Computed values

| Crystal | Symmetry | System | Functional | Remark | Result | observed |
|---|---|---|---|---|---|---|
| Mo | - | (311) slab, slab thickness = 6.6 Å | PET-OMat-S (machine-learned potential) | - | surface energy 3.05 J/m^2 | Mo (Im-3m): mean surface energy = 2.6 J/m² |
| Co | Fd-3m | (001) slab, slab thickness = 4.3 Å | PBE | - | ⟨dNN⟩ 2.288 angstrom; slab thickness between the outermost nuclei 3.232 angstrom; shortest interatomic distance d_min 2.205 angstrom | - |
| Bh-ordered CoPt | - | (11-20) slab, slab thickness = 8.0 Å | LDA | doubtful: it includes the strain energy of another functional's geometry | surface energy 2.64 J/m^2 | - |
| Ti3O | P-31c | point defect F_O (site 1 of 2), 1 out of 12 | r2SCAN | - | energy of substitution 2.06 eV | - |